Sr2Ni4Sn3Sb [P-4m2] by r2SCAN => density 7.10 g/cm³